Simulation summary

BaMgSiS4 (space group P21/m), Rb substituting for Ba, 1 in 4 by PBEsol (remark: doubtful) -> energy of substitution 2.76 eV
In3Ga5As8 (space group Pm), Cd substituting for In (site 1 of 3), 1 in 6 by HSE06 (remark: doubtful: it includes the strain energy of another functional's geometry) -> energy of substitution 1.17 eV